DFT results

| crystal | symmetry | system | method | remark | result |
|---|---|---|---|---|---|
| gallium arsenide | F4̄3m, #216 | Ga-site Zn impurity at the Lomer edge dislocation with As core, Burgers vector 1/2⟨110⟩, line along ⟨110⟩, glide plane (001), core structure: 5/7 ring, one defect per 16.0 Å of line | dielectric-dependent r2SCAN hybrid on r2SCAN geometries | the same calculation in r2SCAN missed its lab check in Si; includes the potential of a charged line, which depends on the cell; the crystal between the cell's cores is strongly sheared | binding energy to the dislocation in charge state -1 (positive = attractive) 0.76 eV |
| silicon carbide | P6₃mc, #186 | C substituting for Si at the C-core 90° basal Shockley partial dislocation, 4H polytype, Burgers vector 1/3⟨1-100⟩, line along ⟨11-20⟩, glide plane (0001), core structure: glide set, with the double-period reconstruction, one defect per 12.3 Å of line | r2SCAN | this method missed its lab check in Si | binding energy to the dislocation in charge state 0 (positive = attractive) 1.01 eV |
| Si | Fd-3m | interstitial Ru at the perfect 60° dislocation, Burgers vector 1/2⟨110⟩, line along ⟨110⟩, glide plane (111), core structure: glide set, with a 5/7 ring and its core atoms paired along the line, one defect per 15.4 Å of line | r2SCAN | this method missed its lab check; the clean dislocation would itself be charged | binding energy to the dislocation in charge state 0 (positive = attractive) 0.94 eV |
| GaN | P63mc | F on N's site at the threading edge (a-type) dislocation, Burgers vector 1/3⟨11-20⟩, line along [0001], glide plane (1-100), core structure: 8 ring, one defect per 10.4 Å of line | dielectric-dependent r2SCAN hybrid on r2SCAN geometries | the same calculation in r2SCAN missed its lab check in Si; the clean core has a lower form, which was corrected for; the core shifts or is rebuilt, so it depends on the defects' spacing | dislocation binding energy with the Fermi level at the middle of the band gap, positive if attractive, defect charge +2 in the bulk and 0 at the dislocation core 2.49 eV |
| InP | F-43m | interstitial Cu at the In core of the 30° Shockley partial, Burgers vector 1/6⟨112⟩, line along ⟨110⟩, glide plane (111), core structure: glide set, with its core atoms paired along the line, one defect per 16.7 Å of line | r2SCAN | this method missed its lab check in Si; includes the potential of a charged line, which depends on the cell | defect–dislocation interaction energy, attraction counted as positive, Fermi energy 0.56 eV above the valence band edge 0.42 eV; defect–dislocation interaction energy, attraction counted as positive, Fermi energy 1.01 eV above the valence band edge 0.42 eV |
| GaSb | F-43m | Si on Ga's site at the Ga core of the 90° Shockley partial, Burgers vector 1/6⟨112⟩, line along ⟨110⟩, glide plane (111), core structure: glide set, with the double-period reconstruction, one defect per 17.3 Å of line | HSE06 on r2SCAN geometries | the same calculation in r2SCAN missed its lab check in Si; includes the potential of a charged line, which depends on the cell; an electronic state is unsure | defect–dislocation interaction energy, attraction counted as positive, Fermi energy 0.1 eV above the valence band edge 0.58 eV; defect–dislocation interaction energy, attraction counted as positive, Fermi energy 0.68 eV above the valence band edge 0.58 eV |